First-principles data

Within r²SCAN+D3(BJ), Sb$_{\mathrm{Hg}}$ in tetragonal CsLiHgTe$_{2}$ in I$\bar{4}$m2 (1 in 5) (remark: doubtful: it includes the strain energy of another functional's geometry) is found to have an energy of substitution of 1.67 eV.

Cd$_{\mathrm{Zn}}$ in perovskite zinc metagermanate in Pnma (1 in 8) was studied in r²SCAN, where its cell length a equals 5.104 Å, its b-axis lattice constant equals 7.336 Å, its lattice parameter c equals 5.023 Å, its avg. dopant–NN distance (4 neighbors) equals 2.203 Å and its volumetric strain based on volume per atom equals 1.538 %.

Within GGA-PBEsol, a monoclinic Sn$_{6}$SSe$_{5}$(010) slab in C2/m (18.9 Å film) is found to have a surface energy per unit area of 0.38 J/m2.

a trigonal HgBi$_{2}$(10$\bar{1}$0) slab in P$\bar{3}$m1 (7.8 Å film) was studied in r²SCAN, where its WF equals 4.23 eV.